Simulation summary

The Ta_Hf-Sc_Hf complex in orthorhombic HfO2 (hafnium oxide) (No. 29) (charge -1, spin 1/2, about C1 symmetry, nucleus: Hf with 7 O at 2.01 to 2.25 Å, 3.9 Å from the atom with the most spin) was studied in DD-PBE0 on HSE06 geometries (remark: the electron may be partly the host's own), where its net unpaired spin inside the atomic Voronoi polyhedron equals 0.006 electrons.
The point defect Ru_Si in 3C-silicon carbide (3C polytype, charge +1, spin 1/2, about D2d symmetry, nucleus: Si with 4 C at 1.88 to 1.89 Å, 6.17 Å from the atom with the most spin, mean of 4 alike) was studied in PBEsol on HSE06 geometries, where its net unpaired spin inside the atomic Voronoi polyhedron equals 0.003 electrons.